Simulation summary

Crystal  Symmetry  Case  Theory  Result
monoclinic ordered Sn0.25Si0.75  Pm  -  r2SCAN meta-GGA  unit cell dimension a 7.032 Å; b 4.006 Å; cell length c 9.925 Å
triclinic BiN9  P-1  point defect C_N (site 1 of 9), 1 out of 36  r²SCAN+D3(BJ)  unit cell dimension a 6.460 Å; b 6.823 Å; cell length c 6.865 Å; d_avg (doped site to nearest atom) 1.247 Å; change in average atomic volume 1.364 %
SrPd5Bi2  -  (001) film, ~12 Å thick, indexed on the ordered crystal's axes  DFT (PBEsol)  unit cell dimension a 4.150 Å; b 6.978 Å; mean nearest-neighbor separation 2.742 Å; z_max − z_min of the atomic positions 11.09 Å
tetragonal LaVO4  I4_1/a  -  r2SCAN meta-GGA  unit cell dimension a 5.199 Å; cell length c 11.95 Å
GaAl3P2As2  P-4m2  -  r2SCAN meta-GGA  unit cell dimension a 3.939 Å; cell length c 11.13 Å
Sr3Au4Al2  C2/m  Cu substituting for Au (3-fold site), 1 in 12  r2SCAN meta-GGA  unit cell dimension a 11.69 Å; b 4.559 Å; cell length c 9.023 Å; ⟨d⟩ from the doped site to its 3 NNs 2.513 Å; change in average atomic volume -0.839 %
monoclinic W2Mo7Pt3  Pm  -  r2SCAN meta-GGA  unit cell dimension a 5.598 Å; b 3.939 Å; cell length c 8.844 Å
tetragonal Cs2NbSeCl5  I4mm  -  HSE06 hybrid DFT  unit cell dimension a 7.514 Å; cell length c 10.73 Å; calculated density 3.369 g/cm³; mean nearest-neighbor separation 2.709 Å; shortest interatomic distance 2.316 Å